Compound & Space group & Method & Unscreened intraband plasma energy [eV] & Minimum principal-axis bare plasma energy ħω_p,min [eV] & Lowest bulk plasmon energy [eV] & Solar-weighted absorptance of an optically thick sample [%] & Luminous transmittance T_lum for a 10 nm thin film [%] & Hyperbolic spectral bandwidth Δ(ħω) [eV] \\
\hline
BaCu2Ge2 & I4/mmm & r2SCAN & 5.18 & 4.98 & 10.57 & 46 & 29 & 0.00 \\